Computed values

At the rev-vdW-DF2 level, CH3 adsorbed on Al-terminated θ-CuAl2(001) precovered with 6.8 CH3 per nm² (slab area 1.46 × 10⁻¹⁴ cm² per cell) (remark: the surface itself rearranges) shows a shortest bond from adsorbate C to surface Al of 2.00 Å and a longest C-H bond length within the adsorbate of 1.10 Å.